DFT results

## TiN(111), with a full layer of O in the places of the next N, and H on one O in three, carrying the product of O-H* + CoCp(CO)2 → O-Co(CO)2* + CpH, reaction Co(CO)2* + H2 → Co(CO)(H2)* + CO, cell footprint 0.93 nm², gas pressure set to 10 Pa
transition-state theory on rev-vdW-DF2//r2SCAN+rVV10 results
remark: not checked against measurements; the precursor's own reaction is doubtful
log10 of the rate constant of the reverse reaction in s⁻¹ at 250 °C: 11.6
Arrhenius activation energy of the gaseous product's desorption step, 250 °C: 0.19 eV
log10 of the first-order rate constant for desorption of the gaseous product in s⁻¹ at 250 °C: 12.5
lg of the reactive collision probability at the surface at 250 °C: -11.3

## clean Cu(111), reaction Mo(PhEt)2 → MoC8H10* + C8H10* (Mo(PhEt)2 = bis(ethylbenzene)molybdenum), cell footprint 1.48 nm², gas pressure set to 10 Pa
transition-state theory on optB88-vdW//r2SCAN+rVV10 results
remark: r2SCAN+rVV10 missed its lab check on sticking probabilities; a structure isn't fully relaxed; the path was followed in a higher electronic state; the saddle may be that of another motion; with estimated vibrations
log10 of the rate constant of the reverse reaction in s⁻¹ at 250 °C: -1.7

## a-HfO₂ slab with 6.7 surface OH per nm², reaction O-H* + Hf(OiPr)4 → O-Hf(OiPr)3* + iPrOH (Hf(OiPr)4 = tetraisopropoxohafnium) at a full inhibitor layer of bis(dimethylamino)dimethylsilane (bound by SiMe2(NMe2)2 + H* → SiC4H12N* + C2H7N; 1.7 per nm²), cell footprint 1.19 nm², gas pressure set to 10 Pa
transition-state theory on HSE06-D3(BJ)//r2SCAN+rVV10 results
remark: not checked against measurements; a surface atom is drawn up, over an unknown barrier; from a constrained structure, not a true saddle; one patch of a glass that a learned potential made; the top may be a constrained point on the way into the layer; with estimated vibrations
log10 of the rate constant of the reverse reaction in s⁻¹ at 250 °C: 9.0
lg of the reactive collision probability at the surface at 250 °C: -11.7

## Al₂O₃ (amorphous, bare surface), reaction RuCp2 → Ru(C5H5)* + C5H5* (RuCp2 = bis(cyclopentadienyl)ruthenium), cell footprint 1.11 nm², gas pressure set to 10 Pa
transition-state theory on rev-vdW-DF2//r2SCAN+rVV10 results
remark: this method missed its lab check on sticking probabilities; a lower path may exist; one patch of a glass that a learned potential made
log10 of the rate constant of the reverse reaction in s⁻¹ at 250 °C: 4.9